Task: estimate the r²SCAN result for an In atom (neighbours O at 2.12, 2.12, 2.15 and 2.23 Å; H at 2.29 Å; nearest metal Ga at 3.10 Å; 2.07 Å from the defect) with the most spin in its sphere at an O vacancy holding one H (charge 0; as H on metal; the missing O was bonded to 2 In and 1 Ga; nearest metals Ga at 2.0 Å, In at 2.1 Å, In at 2.2 Å, In at 3.2 Å and Zn at 3.3 Å) in amorphous In-Ga-Zn oxide (In:Ga:Zn = 1:2:1) (remark: a learned potential made the glass; it may ionize in a larger cell; this form is never the stable one in HSE06).
Answer: net s spin on the atom (in its PAW sphere) 0.117 electrons, net p spin on the atom (in its PAW sphere) 0.053 electrons and net d spin on the atom (in its PAW sphere) 0.002 electrons

Q: What does HSE06 on r2SCAN geometries give for an O atom (bonded to 3 In and 1 Zn; 2.94 Å from the defect) at an O vacancy with one H 2.6 Å away (charge -1; as H on metal; the missing O was bonded to 1 In, 1 Ga and 2 Zn; the metals nearest to the vacant site are Ga at 1.6 Å, In at 1.7 Å, Zn at 2.2 Å, Zn at 2.3 Å and Zn at 3.6 Å) in amorphous mixed oxide of indium, gallium and zinc in the atomic proportions 2:1:1 (remark: such values missed their lab check; a learned potential made the glass; metals trap two of the electrons, and in HSE06 such forms are almost never as stable as charge +1)?
A: The quadrupole coupling C_Q of ¹⁷O is -2.37 MHz.

Task: estimate the r2SCAN with a full core hole result for an O atom (neighbours In at 2.07 Å (which has 5 O), In at 2.14 Å (4 O), In at 2.20 Å (6 O); 2.36 Å from the defect) at an O vacancy (charge +2; the missing O was bonded to 4 In; nearest metals In at 2.2 Å, In at 2.5 Å, In at 2.5 Å, In at 2.6 Å and In at 3.1 Å) in amorphous mixed oxide of indium, gallium and zinc in the atomic proportions 4:1:1 (remark: such values missed their lab check; a learned potential made the glass).
Answer: shift of the onset of the O K-edge absorption (relative to the same atom without the defect) -0.20 eV and shift of the centroid of the O K-edge absorption (relative to the same atom without the defect) 0.16 eV

Task: estimate the rev-vdW-DF2 result for CO adsorbed on Si-terminated NiSi2(111) precovered with 15.6 Si per nm² (1.15 nm² cell) (remark: this method missed its lab check on clean surfaces).
Answer: adsorption energy (negative if bound) -0.11 eV

Q: What does r2SCAN+rVV10 give for the band of the umbrella of CH3 bonded to C (mixed with the wag of CH2 bonded to C and N; 4 modes per cell) at the reacting site after the step Hf(NEtMe)4 → Hf(NEtMe)3* + NEtMe* on clean germanium (100) surface with p(2×2) dimer buckling (computational cell 1.3 nm² in area) (remark: not checked against measurements; the product may have lower forms)?
A: The infrared intensity (per cell, field normal to the surface) is 0.8 km/mol.

Task: estimate the r2SCAN on HSE06 geometries result for a complex of a Mg monovacancy and a F atom occupying an O lattice site in rock-salt magnesium oxide (charge +2, spin 3/2, about C2v symmetry, nucleus: Mg with 6 O at 2.00 to 2.25 Å, 2.25 Å from the atom with the most spin, mean of 2 alike) (remark: HSE06, which gave the structure, may spread the hole too far).
Answer: quadrupole coupling eQVzz/h of ²⁵Mg 4.19 MHz and net spin on the atom (in its Voronoi cell) 0.004 electrons

Q: What does rev-vdW-DF2 give for NH2 adsorbed on the Mo(321) surface with 2.4 preadsorbed Cp ligands per nm² (slab area 1.67 × 10⁻¹⁴ cm² per cell) (remark: the layer rearranges into a lower form than its reference)?
A: The shortest bond from adsorbate N to surface Mo is 2.15 Å and the longest N-H bond length within the adsorbate is 1.03 Å.

Q: What does PBEsol on r2SCAN geometries give for Ta diffusion via vacancies in cubic rhodium aluminide (RhAl) (Pm-3m) (on the Al sublattice, in a pair with one Al vacancy) (remark: not checked against measurements; activation energies built on it missed their lab check)?
A: The migration barrier (in all three dimensions) is 3.38 eV and the top of the highest hop in which the guest moves (above the lowest guest-vacancy pair) is 3.38 eV.

Q: What does CCSD(T)//ωB97X-D3(BJ) give for the gas-phase dissociation Hf(OMe)4 → Hf(OMe)3 + OCH3 (remark: not checked against measurements)?
A: The bond dissociation energy at 0 K is 5.16 eV.

Task: estimate the HSE06 result for a Hg atom occupying a Si lattice site in quartz (silica) (P3221) (charge +1, spin 3/2, about C1 symmetry, nucleus: O with 1 Si at 1.62 Å and 1 Hg at 1.93 Å, 2.97 Å from the atom with the most spin) (remark: a lower, rearranged state exists; the ground state is unsure).
Answer: net p spin on the atom (in its PAW sphere) 0.107 electrons

Task: estimate the r2SCAN on PBEsol geometries result for a random distribution of Al on the Ni sublattice of cubic trinickel aluminide (Ni3Al) (Pm-3m) (16% of Ni sites or 12.0 defects per 100 total sites, initial magnetic moments parallel) (remark: any ferromagnetism of this host is weak, and may not be real; this functional tends to overestimate metals' moments).
Answer: density of states at the Fermi level 0.40 states/(eV atom)

Q: What does harmonic transition-state theory on RPBE//rev-vdW-DF2 give for SiCl4(ads) → SiCl3(ads) + Cl(ads) on tetragonal MoSi2(112) (Si termination, Si precoverage 16.9 nm⁻²) (slab area 1.24 × 10⁻¹⁴ cm² per cell) (remark: the layer has a lower arrangement that the search missed; the surface itself rearranges; counts from the reactant's rearranged layer; DFT didn't follow the whole path; may be too fast, as any rise to the separated fragments isn't counted)?
A: The log10 of the reaction probability per collision from the gas (300 °C) is -8.9.

Q: What does ωB97X-D3(BJ) give for the first-order saddle point on the gas-phase protolysis pathway from Ta(OH)2F3 + H2O to Ta(OH)3F2 + HF (singlet pathway)?
A: The Ta-F distance (breaking bond) is 2.50 Å, the Ta-F Mayer bond order (breaking bond) is 0.17, the H-O distance (breaking bond) is 2.58 Å, the H-O Mayer bond order (breaking bond) is 0.00, the Ta-O distance (forming bond) is 1.94 Å and the Ta-O Mayer bond order (forming bond) is 1.12.

Q: What does HSE06 give for a Pt atom occupying a Zr lattice site in ordered Hf0.5Zr0.5O2 (P21) (ordered alloy) (remark: a charge may not be stable)?
A: The zero phonon line (hole capture at charge -1) is 2.88 eV, the relaxation energy (hole capture at charge -1) is 1.65 eV, the mean phonon energy (hole capture at charge -1) is 47 meV, the lower bound on the Huang Rhys factor (hole capture at charge -1) is 35.5, the classical barrier to nonradiative capture (hole capture at charge -1) is 0.23 eV and the emission peak if radiative (hole capture at charge -1) is 1.22 eV.

Q: What does ωB97M-V/SMD//B3LYP-D4 give for aqueous Si–O bond cleavage by H2O, assisted by H3PO4, in the low-k organosilicate model cluster Si(CH3)F2-OSiH3 (3 extra explicit H2O, [etchant] = 1 M, associative pathway) (remark: this method missed its lab check)?
A: The Gibbs energy barrier at 25 °C (largest rise from the reactants or any minimum reached first) is 61.1 kJ/mol, the log10 of the Eyring rate per bond in s⁻¹ (25 °C, 1 mol/L of etchant) is 2.1 and the log10 of the second-order Eyring rate constant per bond in L mol⁻¹ s⁻¹ (25 °C, dilute limit) is 2.1.

Q: What does r2SCAN ΔSCF give for a Zn atom (neighbours O at 1.96, 2.00 and 2.02 Å; H at 1.65 Å; nearest metal Zn at 2.93 Å; 1.65 Å from the defect) at interstitial H (charge -1; as H on metal; nearest metals Zn at 1.7 Å, Zn at 1.7 Å, Zn at 3.2 Å, Ga at 3.3 Å and Ga at 3.3 Å) in amorphous Ga-Zn-O with Ga:Zn = 1:1 (remark: not checked against measurements; a learned potential made the glass; usually not the lowest form at this charge; without the cell's charged background, about 0.2 eV higher per unit of positive charge)?
A: The core-level Zn 2p binding-energy shift (relative to its element's mean in the defect-free film) is 0.11 eV.

Task: estimate the HSE06 on r2SCAN geometries result for a Ga atom (bonded to 4 O; 3.50 Å from the defect) at an O vacancy holding two H (charge +2; as one H on metal and a hydroxyl; the missing O was bonded to 2 In and 2 Ga; nearest metals Ga at 1.9 Å, In at 2.2 Å, In at 2.3 Å, Ga at 3.3 Å and Ga at 3.5 Å) in amorphous In-Ga oxide (In:Ga = 2:1) (remark: such values missed their lab check; a learned potential made the glass).
Answer: quadrupole coupling C_Q of ⁷¹Ga -13.7 MHz

Task: estimate the LAK on r2SCAN geometries result for an O atom (bonded to 1 In, 1 Ga and 1 Zn; 1.85 Å from the defect) at interstitial H (charge -1; as a hydroxyl; nearest metals Ga at 2.4 Å, Ga at 2.8 Å, Zn at 2.8 Å, In at 2.9 Å and In at 3.1 Å) in amorphous mixed oxide of indium, gallium and zinc in the atomic proportions 2:3:1 (remark: such values missed their lab check; a learned potential made the glass; it may ionize in a larger cell; metals trap two of the electrons, and in HSE06 such forms are almost never as stable as charge +1; includes a lasting rearrangement of the glass).
Answer: quadrupole coupling C_Q of ¹⁷O 2.76 MHz

Task: estimate the r2SCAN+rVV10 result for the reaction AlMe2* → AlMe* + Me* (further dissociation; following AlMe3 → AlMe2* + Me*; the grafted Al is bonded to two O of the surface) on bare anatase TiO2 (101) slab (slab model with a 1.16 nm² lateral cell).
Answer: Bader charge of the reacting O atom at the transition state -1.41 e, Bader charge of the reacting Ti atom at the transition state 2.26 e, Bader charge of the reacting Al atom at the transition state 2.50 e and Bader charge of the reacting C atom at the transition state -0.49 e

Task: estimate the r2SCAN ΔSCF on HSE06 geometries result for an O atom (bonded to 1 Si at 1.62 Å and 2 Hf at 2.21 to 2.30 Å; 2.2 Å from the defect's centre; 5.3 Å into the amorphous HfSiO4 from the interface) at an O vacancy (charge 0; 5.7 Å into the amorphous HfSiO4 from the interface) in a stack of HfSiO4/Si(001) (remark: atoms' shifts narrowly missed their lab check; one small model of the interface).
Answer: core-level O 1s binding-energy shift (relative to the same atom without the defect) 0.04 eV

Q: What does HISS give for a complex of a Ta atom occupying a Hf lattice site and a Ba atom occupying a Hf lattice site in m-hafnium oxide (net spin moment: 0 μB for charge +1, 1 μB for charge 0) (remark: a lower electronic state was found; one charge is never the lowest (negative U); the carrier changes its orbital on the way; the host also self-traps holes; such barriers missed their lab check, and real ones can be far lower)?
A: The classical capture barrier from the configuration-coordinate curves (hole capture at charge 0) is 0.11 eV and the Marcus capture barrier (hole capture at charge 0) is 0.16 eV.

Q: What does r2SCAN on HSE06 geometries give for Pt on Si's site in 4H-SiC (P63mc) (4H polytype, charge -1, spin 3/2, on the hexagonal site of Si, about C3v symmetry, nucleus: C with 4 Si at 1.87 to 1.89 Å, 4.77 Å from the atom with the most spin, mean of 9 alike)?
A: The net spin on the atom (in its Voronoi cell) is 0.029 electrons.

Task: estimate the LAK on r2SCAN geometries result for an In atom (bonded to 5 O; to 6 O without the defect; 2.71 Å from the defect) at interstitial H (charge -1; as H on metal; nearest metals In at 1.7 Å, In at 1.8 Å, In at 2.7 Å, Zn at 3.4 Å and Zn at 3.6 Å) in amorphous In-Zn oxide (In:Zn = 5:1) (remark: such values missed their lab check, which had only other elements; a learned potential made the glass; usually not the lowest form at this charge).
Answer: quadrupole coupling C_Q of ¹¹⁵In 132 MHz

Task: estimate the PBEsol on HSE06 geometries result for a Ru atom occupying a Ge lattice site in tetragonal germanium dioxide (charge +1, spin 3/2, about D2h symmetry, nucleus: Ge with 6 O at 1.87 to 1.95 Å, 3.48 Å from the atom with the most spin, mean of 4 alike) (remark: not a gapped ground state in this method; the isotropic part lacks core polarization).
Answer: isotropic ⁷³Ge hyperfine coupling a -0.75 MHz and axial ⁷³Ge hyperfine coupling b (A∥ = a + 2b) -0.11 MHz